Calculated properties

Q: What does r2SCAN give for Ni$_3$Pd$_3$Pt$_2$ [Immm]?
A: The nearest neighbours (Ni–Pd) is 2.60 Å and the nearest neighbours (Ni–Pt) is 2.64 Å.

Q: What does r2SCAN+rVV10 give for Ba6Sb2AsBr3 [C2/m]?
A: The nearest neighbours (Ba–As) is 3.26 Å, the nearest neighbours (Ba–Sb) is 3.39 Å and the nearest neighbours (Ba–Br) is 3.48 Å.

Task: estimate the r2SCAN+U result for inverse spinel NiCo$_2$O$_4$ [Imma].
Answer: nearest neighbours (Co–O) 1.91 Å and nearest neighbours (Ni–O) 1.93 Å

Q: What does r2SCAN+rVV10 give for CsSnI$_2$Cl [Cm]?
A: The nearest neighbours (Sn–Cl) is 2.60 Å, the nearest neighbours (Sn–I) is 3.09 Å and the nearest neighbours (Cs–Cl) is 3.99 Å.

Q: What does r2SCAN+rVV10 give for Na$_2$TmSbTe$_4$ [P2/m]?
A: The nearest neighbours (Tm–Te) is 3.05 Å, the nearest neighbours (Sb–Te) is 3.06 Å and the nearest neighbours (Na–Te) is 3.20 Å.

Task: estimate the r2SCAN+rVV10 result for MnTi$_2$S$_6$ [C2/m].
Answer: nearest neighbours (Mn–S) 2.35 Å and nearest neighbours (Ti–S) 2.41 Å

Task: estimate the r2SCAN result for Zr6RhAl2 [P-62m].
Answer: nearest neighbours (Zr–Rh) 2.67 Å and nearest neighbours (Zr–Al) 2.96 Å

Q: What does r2SCAN give for Mn$_4$Zn$_5$ [I4/mmm]?
A: The nearest neighbours (Mn–Zn) is 2.69 Å and the nearest neighbours (Zn–Zn) is 2.69 Å.